Computed values

Within r2SCAN+rVV10, a free-standing (100) film of 2 cation layers cut from non-polar orthorhombic (Pbcn) HfO2 (indexed on a 4.9 × 5.7 × 5.2 Å cell, bare) (remark: this method missed its lab check; the film left that phase as it relaxed, and what it became depends on the search) is found to have a change from the bulk in the spacing between cation layers 1 and 2 (counted from the surface, mean of both faces) of 9.0 %.
Al-terminated L12 Al3Sc(100) with one adsorbed O atom per cell (slab supercell with a 134 Å² surface area per side) was studied in LAK + Boltzmann transport (remark: the same calculation in r2SCAN missed its lab check on pure metals), where its diffuseness 1 - p of electron scattering (share of drift momentum lost, 0 if specular) equals 0.276, its added resistivity times thickness per surface of a thick film equals 7.43 μΩ cm nm, its diffuse-scattering cross-section per defect equals 34.5 Å² and its rise in resistivity times thickness over the clean surface's, scaled to one defect per nm² equals 9.28 μΩ cm nm.
the gas-phase reaction InH2(NMe2) → InH + HNMe2 was studied in r2SCAN-D4//PBE0-D3(BJ) (remark: not checked against measurements), where its reaction enthalpy at 298 K equals 35.8 kJ/mol.
Within HSE06 on r2SCAN geometries, an In atom (neighbours O at 2.15, 2.15, 2.20, 2.21, 2.28 and 2.32 Å; nearest metal Zn at 3.11 Å; 3.64 Å from the defect) at interstitial H (charge 0; as H on metal; nearest metals Zn at 1.7 Å, In at 2.1 Å, Zn at 2.4 Å, Zn at 2.9 Å and In at 3.0 Å) in amorphous indium zinc oxide with an atomic In:Zn ratio of 1:1 (remark: a learned potential made the glass; the structure isn't a minimum in HSE06; this form is never the stable one in HSE06) is found to have a net s spin on the atom (in its PAW sphere) of -0.001 electrons, a net p spin on the atom (in its PAW sphere) of -0.001 electrons and a net d spin on the atom (in its PAW sphere) of 0.000 electrons.
The reaction Ga* + 3 F* + 2 PMe3(g) → Ga vacancy + GaF3(PMe3)2(g) at a top Ga atom (originally bonded to 3 F and 2 O) on fluorinated β-Ga2O3(010) with 11.6×10¹⁴ F/cm² (simulation cell with a 1.37 nm² cross-section parallel to the surface) was studied in rev-vdW-DF2//r2SCAN+rVV10 (remark: not checked against measurements; the surface is metastable, as it has a lower form), where its overall reaction energy per atom removed equals 1.66 eV.
gaseous LaMeCl2 (name: dichloro(methyl)lanthanum) was studied in binary-encounter-Bethe (BEB) theory on Hartree-Fock orbitals with an ωB97M-V threshold (remark: not checked against measurements; Hartree-Fock's electronic state may differ from DFT's), where its total electron-impact ionization cross section at 70 eV equals 14.9 Å², its total electron-impact ionization cross section at 100 eV equals 14.2 Å², its total electron-impact ionization cross section at 200 eV equals 10.9 Å², its total electron-impact ionization cross section at 500 eV equals 6.24 Å² and its total electron-impact ionization cross section at 1000 eV equals 3.74 Å².
Within DFT (r2SCAN), an In atom (with a share of the trapped electrons; neighbours O at 2.10, 2.13 and 2.25 Å; nearest metal In at 3.03 Å; 3.24 Å from the defect) at an O vacancy holding one H (charge -1; as H on metal; the missing O was bonded to 2 Ga and 2 Zn; nearest metals Ga at 1.8 Å, Zn at 2.5 Å, Ga at 2.9 Å, In at 3.3 Å and Zn at 3.5 Å) in reduced-density amorphous InGaZnO4 (ρ = 5.24 g cm⁻³) (remark: a learned potential made the glass; it may ionize in a larger cell; metals trap two of the electrons, and in HSE06 such forms are almost never as stable as charge +1; includes a lasting rearrangement of the glass) is found to have a gain of s electrons in the atom's sphere (relative to the same atom without the defect) of 0.22.
Within transition-state theory on r2SCAN+rVV10, the reaction Hf(NMe2)4 → C8H23HfN4* + H* (by C-H scission; Hf(NMe2)4 = tetrakis(dimethylamido)hafnium) at a full inhibitor layer of isopropanol (bound by iPrOH → C3H7O* + ½ H2; 3.8 per nm²) on bare Ru(0001) (1.57 nm² cell, gas at 10 Pa) (remark: not checked against measurements; an unconfirmed saddle; assumes that the H is carried off; the inhibitors move aside, over an unknown barrier; with estimated vibrations) is found to have a log10 of the net rate per site in s⁻¹, ignoring competing reactions (150 °C) of -11.1, a log10 of the net rate per site in s⁻¹, ignoring competing reactions (250 °C) of -10.2 and a log10 of the net rate per site in s⁻¹, ignoring competing reactions (350 °C) of -9.6.
Within DFT-PBEsol, the Si adatom on Ni-terminated δ-Ni2Si(100) (bulk-terminated, minimum-surface-energy termination) (remark: not checked against measurements) is found to have an effective formation energy (against the bulk, stoichiometric crystal at 300 °C) of 0.56 eV.
gaseous Hf(NH2)(NMe2) (name: amido(dimethylamido)hafnium) was studied in binary-encounter-Bethe (BEB) theory on Hartree-Fock orbitals with an ωB97M-V threshold (remark: not checked against measurements; Hartree-Fock's electronic state may differ from DFT's), where its total electron-impact ionization cross section at 50 eV equals 15.5 Å², its total electron-impact ionization cross section at 70 eV equals 15.9 Å², its total electron-impact ionization cross section at 100 eV equals 15.2 Å², its total electron-impact ionization cross section at 200 eV equals 11.8 Å², its total electron-impact ionization cross section at 500 eV equals 6.87 Å² and its total electron-impact ionization cross section at 1000 eV equals 4.15 Å².
A surface Cu atom (bonded to 9 Cu, and to Br of the adsorbate; level with the adsorbate-free surface's top heavy atom; one of 3 alike) beside reacted HBr (split into Br (on Cu) and H (on Cu)) on adsorbate-free Cu(111) (θ = 1.14 nm⁻²) was studied in r2SCAN on r2SCAN+rVV10 geometries (remark: other products may be lower), where its Bader charge of Cu (ground state) equals 0.10 e, its Bader charge of Cu (with the core hole, counting its charge) equals 0.60 e and its range of the initial-state Cu 2p3/2 shifts over the like atoms (highest less lowest) equals 0.05 eV.
Within DFT-PBEsol, t-phase Hf0.5Zr0.5O2 (P42/nmc) with 12.5% Al (cation-site basis) and 3.12% compensating O vacancies (O-site basis) (zero stress, one Hf14Zr14Al4O62 special quasirandom structure (SQS)) (remark: not checked against measurements; the tetragonal cell is distorted, and is tetragonal only on average) is found to have a shortest edge of the pseudocubic cell of 5.026 Å, a middle edge of the pseudocubic cell of 5.055 Å and a longest edge of the pseudocubic cell of 5.129 Å.
Within rev-vdW-DF2, Bi adatom on free-standing monolayer 2H-MoS2 is found to have a most stable charge with Fermi level in mid gap of 0.00 e.
Within r2SCAN-D4//ωB97X-D3(BJ), the reaction GeHFCl(g) → GeHCl(g) + F(g) (remark: not checked against measurements) is found to have a bond dissociation energy at 0 K of 4.02 eV.
Within ωB97X-D3(BJ), gaseous C6F14 (name: perfluorohexane) is found to have a zero-point energy of 2.177 eV.
Within HSE06//r2SCAN+rVV10, 4H-SiC(0001), with one OH on each top Si atom, after replacing 12.2 OH per nm² by F (0.98 nm² cell) (remark: a rebuilt layer, which a real surface needn't reach; on the hexagonally stacked one of this polytype's two terraces; r2SCAN+rVV10 missed its lab check on level shifts; the starting surface has a lower form) is found to have a shift of the vacuum level from the unmodified surface (against the potential deep in the slab) of 2.65 eV.
Ru(cyclo[CH2CHCHCHCHCH]) adsorbed on Ru/Si-terminated CsCl-type RuSi(110) was studied in rev-vdW-DF2, where its net Bader charge on the adsorbate equals -0.11 e, its work function change on adsorption (one adsorbate per 0.97 nm²) equals -0.96 eV and its highest harmonic wavenumber of the adsorbate equals 3097 cm-1.
The reaction Si3H8(g) + H* → SiH3* + Si2H6(g) (exchange with a surface group; the molecule's Si atom gives one of its own H atoms to the leaving group, and takes the surface's) at a surface Si atom on hydrogen-terminated Si(001)-2×1 surface with one germanium atom just beneath the reaction site (cell cross-section 2.36 nm² parallel to the surface) was studied in rev-vdW-DF2//r2SCAN+rVV10 (remark: not checked against measurements; a higher saddle may lie on the way; a lower path may exist), where its activation barrier (from the adsorbed state) equals 1.75 eV, its transition-state energy (relative to the separated reactants) equals 1.30 eV, its reverse barrier (from the adsorbed products) equals 1.87 eV and its overall barrier (largest rise from any state to a later one, desorption included) equals 1.75 eV.
Within B2GP-PLYP-D3(BJ)//ωB97X-D3(BJ), the gas-phase dissociative electron attachment e⁻ + Mo(EtCp)(CO) → Mo(CO) + EtCp⁻ (remark: not checked against measurements; spin-contaminated) is found to have a thermochemical threshold energy at 0 K of 2.88 eV.
inward diffusion of H at the Si-terminated TaSi2(10-12) surface (1.0 H atoms/nm², from its most stable site on the surface to that up to 2.15 Å deep) was studied in rev-vdW-DF2 (remark: not checked against measurements), where its overall barrier (without zero-point energy) equals 1.03 eV, its zero-point correction to the barrier equals -0.05 eV and its rate prefactor (300 °C) equals 1e+13 s⁻¹.
Within detailed balance with unit sticking on rev-vdW-DF2, the CH3OH/Ir(211) adsorption system (remark: this method missed its lab check on binding energies) is found to have a log10 of the desorption rate constant in s⁻¹ (200 °C) of 7.1, a log10 of the desorption rate constant in s⁻¹ (300 °C) of 8.6 and a log10 of the desorption rate constant in s⁻¹ (400 °C) of 9.6.
An ordered monolayer of the silanetriol C12H25F3O3Si (O-H* + R-Si(OH)3 → O-Si(OH)2R* + H2O, R = 12,12,12-trifluorododecyl) on hydroxylated α-quartz SiO2(0001) (9.7 geminal silanols/nm²) was studied in r2SCAN+rVV10 on rev-vdW-DF2 geometries (remark: this kind of calculation missed its lab check; the silanes aren't cross-linked; at one density or more, includes a rearrangement of the surface), where its packing density with the lowest energy per molecule (out of 3.25 and 4.87) equals 4.87 molecules/nm².
the gas-phase dissociative ionization e⁻ + GePhCl3 → GeCl3 + Ph⁺ + 2 e⁻ was studied in ωB97M-V//ωB97X-D3(BJ) (remark: not checked against measurements), where its thermochemical threshold energy at 0 K equals 11.81 eV.
a shorted capacitor of tetragonal (P4mm) BaTiO3 (001) between Pt(001) electrodes (17 cation planes thick, ending in BaO, at -1% biaxial strain, fcc Pt strained to fit the film, abrupt single-domain model, planes counted from the interface that the polarization points away from) was studied in r2SCAN+rVV10 (remark: not checked against measurements), where its density of states at the Fermi level in cation plane 7 equals 6.9e-07 per eV per cation, its density of states at the Fermi level in cation plane 8 equals 6.5e-06 per eV per cation, its density of states at the Fermi level in cation plane 9 equals 4.9e-08 per eV per cation, its density of states at the Fermi level in cation plane 10 equals 2.1e-06 per eV per cation, its density of states at the Fermi level in cation plane 11 equals 3.7e-08 per eV per cation and its density of states at the Fermi level in cation plane 12 equals 2.1e-05 per eV per cation.
Within r2SCAN-D4/SMD//B3LYP-D4, the aqueous cleavage of the Si-O bond of Si(OH)3-OB(OH)3⁻ (a cluster model of borosilicate glass) by water (3 further explicit waters, in pure water, associative path) (remark: this method missed its lab check) is found to have a Gibbs energy barrier at 25 °C (largest rise from the reactants or any minimum reached first) of 91.9 kJ/mol and a log10 of the Eyring rate per bond in s⁻¹ (25 °C, in pure water) of -3.3.
Within HSE06-D3//r2SCAN+rVV10, SiMe3Cl adsorbed on fluorinated α-Al2O3(0001), with 15.3 bridging F per nm² (intact molecule, surface coverage 0.73 nm^-2) (remark: not checked against measurements) is found to have an adsorption energy (negative if bound) of -0.43 eV.
Within ωB97X-D3(BJ), gaseous Ir(O2CH)3⁻ (doublet, anion of: tris(formato)iridium) is found to have a Hirshfeld charge on the Ir atom of 0.29 e, a least positive Hirshfeld charge on one formato ligand of -0.48 e, a most positive Hirshfeld charge on one formato ligand of -0.34 e, a Hirshfeld spin population on the Ir atom of 0.91, a lowest Hirshfeld spin population on one formato ligand of 0.01 and a highest Hirshfeld spin population on one formato ligand of 0.04.
Within DFT (LDA), polar orthorhombic (Pca21) HfO2 with La on 6.25% of the cation sites and compensating vacancies on 1.56% of the O sites ((001) film at +3% biaxial strain, one quasi-random Hf30La2O63 cell, single domain, axis 1 the long one and 3 along the polarization as counted from fluorite) (remark: not checked against measurements) is found to have an elastic constant C11 of 193 GPa, an elastic constant C22 of 333 GPa, an elastic constant C33 of 321 GPa, an elastic constant C23 of 101 GPa, an elastic constant C13 of 60 GPa and an elastic constant C12 of 48 GPa.
polar orthorhombic (Pca21) HfO2 with Y on 12.5% of the cation sites and compensating vacancies on 3.12% of the O sites (stress-free, one quasi-random Hf28Y4O62 cell, uniform polarization reversal with the polar and spacer layers swapping roles) was studied in r2SCAN+rVV10, where its volume per cation site (at the transition state) equals 33.85 Å³ and its theoretical band gap (at the transition state) equals 4.44 eV.
Within DFT (r2SCAN), strontium-doped Hf0.5Zr0.5O2, monoclinic P21/c polymorph, 3.12% cation-site substitution, 1.56% of O sites vacant as compensation (polar-phase (001) in-plane lattice, ε∥ = -2%, this phase in its lowest-energy epitaxial orientation, single quasirandom Zr16Hf15SrO63 supercell) (remark: not checked against measurements) is found to have a shortest edge of the pseudocubic cell of 4.956 Å, a middle edge of the pseudocubic cell of 5.172 Å and a longest edge of the pseudocubic cell of 5.391 Å.
the MoOCl4/Mo(110) adsorption system was studied in RPBE//rev-vdW-DF2 (remark: the same calculation in rev-vdW-DF2 missed its lab check on binding energies; some starts fell apart, so it may be short-lived), where its harmonic free energy of adsorption at 10 Pa (200 °C) equals -2.53 eV, its harmonic free energy of adsorption at 10 Pa (300 °C) equals -2.26 eV and its harmonic free energy of adsorption at 10 Pa (400 °C) equals -1.99 eV.
Within rev-vdW-DF2, the surface reaction AlH(N(CH3)2)(ads) → Al(N(CH3)2)(ads) + H(ads) on IrAl(110) with Al/Ir termination (remark: this method puts whole depositions too far uphill; a bond is so stretched that an adsorbate may be little more than its pieces) is found to have a reaction energy (each species adsorbed separately) of -0.11 eV.